First-principles data

r2SCAN predicts that Au3 Ca2 Pd1 [Pmm2] has a field gradient Vzz (Pd) of 3.43 ×10²¹ V/m², a field gradient's asymmetry (Pd) of 0.04, a quadrupole coupling size (Pd) of 54.7 MHz and a highest NQR line (Pd) of 16.4 MHz. r2SCAN predicts that Au1 Ca1 Pt1 Sr1 [Amm2] has a field gradient Vzz (Sr) of 1.41 ×10²¹ V/m², a field gradient's asymmetry (Sr) of 0.62, a quadrupole coupling size (Sr) of 10.4 MHz, a highest NQR line (Sr) of 1.68 MHz, a field gradient Vzz (Ca) of 1.12 ×10²¹ V/m² and a field gradient's asymmetry (Ca) of 0.66.